Computed values

r2SCAN+rVV10 with HSE06 band edges gives a PtSeTe/BiOBr heterobilayer (remark: unreliable, as it has next to no gap) a conduction band offset ΔEc (positive if lower in BiOBr) of 1.12 eV. r²SCAN gives Ti4Ta2C5 (C2/m, monoclinic) a D_calc of 8.09 g/cm³, a formation energy with respect to competing phases of -25 meV per atom, a cohesive energy Ec of 7.57 eV per atom and a density of states at the Fermi level of 0.32 per eV per atom. r2SCAN+rVV10 with HSE06 band edges predicts that an I4/mmm WSi2(110) contact on Ibam SiS2(010) (remark: this method failed a lab check: a barrier's change between two metals on one substrate) has a ΦBn of 1.38 eV and a ΦBp of 2.50 eV. r2SCAN+rVV10 predicts that the Fd-3m C(100)/Pbca HfO2(001) interface has a W_sep of 2.52 J m-2, a minimum distance across the interface d_min of 1.41 Å and an interfacial dipole shift of 1.07 eV. r²SCAN predicts that Cd4Te2SeS (I-42m) has a shear modulus of 15 GPa and an E of 40 GPa. r2SCAN+rVV10 with HSE06 band edges gives a P4/nmm BaHCl(001)/Pbca HfO2(001) stack a valence band offset ΔEv (positive if lower in HfO2) of 1.85 eV and a conduction band offset ΔEc (positive if lower in HfO2) of 0.270 eV. r2SCAN+rVV10 predicts that the Fm-3m ZrC(100)/P-4m2 Ga2AsP(100) [zincblende (110)] interface (remark: this method failed a lab check: work of separation) has a W_sep of 1.21 J m-2. r2SCAN+rVV10 predicts that 2L-Zr2PTe2 has a normal stiffness per unit area of 51.7 GPa/nm, a shear stiffness of 19.1 GPa/nm and a spacing between the closest atomic planes of the two layers of 3.27 Å. r2SCAN+rVV10 with HSE06 band edges gives a PtTeSe/ZrS2 heterobilayer (remark: this method failed a lab check: barrier for holes) a valence band offset ΔEv (positive if lower in PtTeSe) of -1.26 eV. HSE06+SOC predicts that the AlP/In0.4375Al0.4375Ga0.125P interface on GaAs(001) has a conduction band offset ΔEc (positive if lower in AlP) of 0.438 eV, a valence band offset ΔEv (positive if lower in In0.4375Al0.4375Ga0.125P) of -0.160 eV, a calculated band gap Eg of AlP of 1.89 eV and a calculated band gap Eg of In0.4375Al0.4375Ga0.125P of 2.16 eV. r2SCAN+rVV10 gives the I4/mmm Ba4As2O(001)/P-4m2 AlInP2(100) [zincblende (110)] interface a W_sep of 0.783 J m-2, a minimum distance across the interface d_min of 2.52 Å and an interfacial dipole shift of -1.82 eV. r2SCAN+rVV10 gives the ML PtS2/TiN(110) interface (remark: the sheet didn't stay whole) an unrelaxed work of separation W_sep of 2.05 J m-2, a vertical distance between the monolayer and the surface of 2.18 Å, a WF of the contact of 3.07 eV and a vacuum level shift on adding the 2D layer of 2.15 eV. HSE06 with r2SCAN's spin-orbit shift predicts that a BN/MgPSe3 heterobilayer has a calculated band gap Eg of MgPSe3 of 3.04 eV and a calculated band gap Eg of BN of 5.65 eV. r2SCAN+rVV10 gives F-43m AlP(111)B on Pmn21 Ag3PSe4(010), fit 2 a W_sep of 1.39 J m-2, a minimum distance across the interface d_min of 2.29 Å and an interfacial dipole shift of 0.885 eV. r2SCAN+rVV10 gives the Pm-3m NbIr3(111)/Fm-3m LaMg3(111) interface a W_sep of 3.67 J m-2, a minimum distance across the interface d_min of 2.63 Å and a Φ(NbIr3) − Φ(LaMg3) of 1.72 eV. r2SCAN+rVV10 gives the Im-3m Nb(110)/I-42d CuBSe2(110) interface (remark: this method failed a lab check: work of separation) a W_sep of 2.42 J m-2. r2SCAN+rVV10 predicts that the Fm-3m CaSe(100)/Fm-3m Na2O(110) interface has a W_sep of 0.695 J m-2, a minimum distance across the interface d_min of 2.26 Å and an interfacial dipole shift of 1.42 eV. r2SCAN+rVV10 predicts that the P63/mmc Ti(10-10)/Pmn21 Cu2CdGeS4(010) interface has a minimum distance across the interface d_min of 2.31 Å and an interfacial dipole shift of -1.13 eV. r2SCAN+rVV10 predicts that the Cmcm Hf3AlN(001)/P-4m2 InGaP2(112) [zincblende (110)] interface has a minimum distance across the interface d_min of 2.48 Å and an interfacial dipole shift of -1.01 eV. r2SCAN+rVV10 gives the Fm-3m Cu(111)/P-3m1 SrZn2As2(0001) interface a minimum distance across the interface d_min of 2.49 Å and an interfacial dipole shift of 1.18 eV. r2SCAN+rVV10 gives the Fm-3m Au(111)/Pmn21 Cu2MgSiSe4(010) interface (remark: this method failed a lab check: work of separation) a W_sep of 0.842 J m-2. r2SCAN+rVV10 predicts that the C2/m NbSb2(20-1)/Pnnm CuSe2(010) interface has a W_sep of 0.910 J m-2, a minimum distance across the interface d_min of 2.63 Å and a Φ(NbSb2) − Φ(CuSe2) of -0.426 eV. r2SCAN+rVV10 with HSE06 band edges predicts that a R-3c TeO3(01-12)/R-3 MgPdF6(01-12) stack has a valence band offset ΔEv (positive if lower in MgPdF6) of 0.216 eV and a conduction band offset ΔEc (positive if lower in MgPdF6) of -0.874 eV. r²SCAN gives Os3Ni on amorphous HfSiO4 (remark: a learned potential made the glass) a vacuum work function of the electrode cleaved from the insulator of 4.67 eV and an unrelaxed work of separation of 1.07 J m-2.